DFT results

With r²SCAN, we obtain for spinel MnO4V2 a theoretical density of 4.83 g/cc, an E_hull (compound itself excluded from the hull) of -36 meV atom⁻¹ and a cohesive energy E_c of 5.90 eV/atom. Measurements on it find a density of 4.76 g/cm³ (cubic spinel, pycnometry).
Calculations on In3Sc4Zn [P4/mmm] with r²SCAN yield a magnetic moment per atom of 0.0 μB/atom.
With r²SCAN, we obtain for Mo2BC [Cmcm] an E_f of -0.3 eV/atom.
With Boltzmann equation in the hybrid HSE06, we obtain for MgMn5O8 [I-4m2] a wave-like tunneling fraction of κ_L at 300 K from the Boltzmann transport equation with HSE06 of 4.07 % and a mean phonon Γ/ω (HSE06, 300 K) of 1.5 %.
Calculations on the BaIn4Se7 (100) surface [Pmn21] with r²SCAN+rVV10 yield an E_vac − E_VBM of 5.1 eV.
Calculations on MoPbTi2 [P4/mmm] with r²SCAN yield a modulus of rigidity (G) of 57 GPa and an E of 149 GPa.
Calculations on CaCu2Ni3 [P6/mmm] with r²SCAN (remark: the magnetic order is undecided) yield a magnetic moment per atom of 0.1 μB/atom.
With r²SCAN with the gap of HSE06, with independent particles, we obtain for rock-salt BaPo an extinction coefficient k of the film at 365 nm of 0.86 and a real part of the film's complex refractive index at 365 nm of 3.09.
With Kwant, on bands from HSE06 with spin-orbit coupling, we obtain for HSbSr2 [P4/mmm] (donors: 5, acceptors: 5, bias: 0.3, permittivity: 16.5) (remark: for an indirect gap, without phonons, with a chosen permittivity of 16.5) a tunnelling current at a reverse bias of 0.3 V of 1.52 log₁₀ of A/cm².
With derived from AMSET without the carriers' screening of phonons (r²SCAN's bands fitted to HSE06's, with spin-orbit coupling), and from the phonons' Boltzmann equation (r²SCAN), we obtain for Ag2MgSiTe4 [I-4] (temperature: 300) a figure of merit zT at 900 K and optimal hole doping, with κ_l scaled from its 300 K value of 1.991.
With r²SCAN, we obtain for Ga3Rh4Y [R-3m] a theoretical density of 9.73 g/cc, an E_hull (compound itself excluded from the hull) of 25 meV atom⁻¹, a cohesive energy E_c of 5.08 eV/atom and a total density of states (TDOS) at E_F of 0.24 per eV per atom.
With HSE, we obtain for AlB6O18Sr6Y [R-3] a magnetic moment per atom of 0.0 μB/atom.
Calculations on GeHfPt [Pnma] with r²SCAN yield a theoretical density of 14.71 g/cc, an E_hull (compound itself excluded from the hull) of 108 meV atom⁻¹, a cohesive energy E_c of 6.27 eV/atom and a total density of states (TDOS) at E_F of 0.05 per eV per atom.
With r²SCAN, we obtain for the Hf3O12Pb4Ti (100) surface [Pm] a surface energy of 1.0 J/m².
With r²SCAN+U, we obtain for AsCr2O8Y [Cm] a computed E_g of 0.2 eV.
With HSE, we obtain for CuTe3Y4 [Cmmm] (remark: without scattering by electrons; metallic, and in good metals electrons carry most of the heat; the lattice part leaves out scattering by electrons, so may be too high) a HSE06 lattice thermal conductivity in the a direction at 300 K from the phonon BTE of 8.25 W/m·K, a HSE06 phonon thermal conductivity in the b direction at 300 K from Boltzmann transport theory of 6.38 W/m·K, a HSE06 lattice thermal conductivity κ_lat in the c direction at 300 K from the phonon Boltzmann equation of 7.63 W/m·K, an isotopically pure mean κ_L at 300 K (HSE06, BTE) of 7.51 W/m·K and a maximum directional lattice thermal conductivity κ_lat at T = 300 K (BTE with HSE06 force constants) of 8.25 W/m·K.
With r²SCAN+U, we obtain for F8GdLiU [I-4] a modulus of rigidity (G) of 17 GPa and an E of 45 GPa.
With HSE, we obtain for Si(CN2)2 [Pn-3m] an E_f of -0.2 eV/atom.
With r²SCAN+rVV10, we obtain for Hf3ZnN [Cmcm] a B_0 of 166 GPa.
With r²SCAN, we obtain for WC-type HfS a frequency of the most intense Raman mode above 50 cm⁻¹ of 316 cm^-1 and a highest Γ-point phonon frequency without LO–TO splitting of 316 cm^-1.
Calculations on BP2Ru3Sc3 [P-62m] with phonons alone in PBEsol, at 300 K yield an electronic mean free path ℓ at T = 300 K of 8.4 nm.
Calculations on In4NiPr [Cmcm] with r²SCAN yield a modulus of rigidity (G) of 36 GPa and an E of 92 GPa.
With Boltzmann equation in r²SCAN, we obtain for AgGaGeS4 [P1] a coherence fraction κ_C/(κ_P + κ_C) at 300 K from r2SCAN BTE calculations of 59.40 %, a κ_L,max/κ_L,min at 300 K (r2SCAN, BTE) of 1.61, a lattice contribution to the thermal conductivity along the least conducting axis at 300 K, calculated by solving the BTE with the r²SCAN functional of 0.28 W/m·K, a mean relative phonon linewidth at 300 K (BTE, r2SCAN) of 6.42 % and an isotropic average of the lattice thermal conductivity tensor at 300 K (Boltzmann transport, r2SCAN meta-GGA) of 0.38 W/m·K. When AgGaGeS4 (Fdd2) is measured, the thermal conductivity is 0.399 W/(m K) (single crystal, 298 K).
Calculations on CaCu2Al3 [P6/mmm] with phonons alone in r²SCAN, at 300 K yield an electron MFP at 300 K from r²SCAN of 17.9 nm.
With r²SCAN, we obtain for MnS6Ti2 [P-3m1] a B_0 of 30 GPa.
With r²SCAN+rVV10, we obtain for Mg3Si4O10(O2) [Cc] a modulus of rigidity (G) of 31 GPa and an E of 82 GPa.
With r²SCAN, we obtain for TlHoTe4 [P4/nbm] a phonon thermal conductivity κ_ph in the direction where it is highest, from the Boltzmann equation with r2SCAN at 300 K of 0.77 W/m·K and a r2SCAN gain in phonon thermal conductivity at 300 K with all elements monoisotopic of 0.61 %.
With r²SCANh, we obtain for ordered ZnSe0.2S0.8 [I-4m2] a magnetic moment per atom of 0.0 μB/atom.
Calculations on the (110) surface of Al4SbAs3 [P-43m] with r²SCAN+rVV10 yield a surface energy of 0.9 J/m².
With r²SCAN+rVV10, harmonic, we obtain for CuPt-ordered InSb0.5As0.5 [R3m] a single-axis r.m.s. atomic displacement √⟨u²⟩ of Sb at T = 298 K (r2SCAN with van der Waals correction) of 0.1173 Å.
Calculations on spinel ZnGa2O4 [Fd-3m] with r²SCAN with the gap of HSE06, with independent particles yield an extinction coefficient k of the film at 532 nm of 0.00 and a real part of the film's complex refractive index at 532 nm of 1.91.
Calculations on the GaMnNi3 (151) surface [Cmmm] with r²SCAN yield a surface energy of 1.8 J/m².